crystal; space group; case; theory; remark; energy of formation [eV]
MgSc2RuC; P4/mmm; neutral Mg vacancy, 30-atom cell, from the pure elements; hybrid DFT (HSE06); doubtful: it includes the strain energy of another functional's geometry; 1.4
Ga3Au4ScSr2; P-4m2; neutral Au on the Ga site (5-fold site), 30-site supercell, all Δμ = 0 relative to the elemental phases; DFT-PBEsol; -; 0.5
PtZrSe2Te2; P-3m1; neutral vacancy on the Pt sublattice, 24-site supercell, all Δμ = 0 relative to the elemental phases; rVV10; -; 2.5
CdRbGeAs2; P-1; neutral Xe at an interstitial site, 40-site supercell, all Δμ = 0 relative to the elemental phases; PET-OMat-S+D3(BJ) (machine-learned potential); -; 3.0
ZnTiSc2N; P4/mmm; neutral vacancy on the N sublattice, 30-site supercell, all Δμ = 0 relative to the elemental phases; WC; doubtful: it includes the strain energy of another functional's geometry; 5.6
GaAg2Ba4; R-3m; neutral vacancy on the Ga sublattice, 28-site supercell, all Δμ = 0 relative to the elemental phases; r2SCAN+SOC; -; 0.8
Ag4Cu; I4/mmm; neutral Ag vacancy (next to 8 Ag and 4 Cu), 25-atom cell, Cu-rich; rev-vdW-DF2; doubtful: it includes the strain energy of another functional's geometry; 1.1
Yb2RuH6; Fm-3m; neutral He interstitial, 36-atom cell, from the pure elements; DFT (r2SCAN); -; 1.1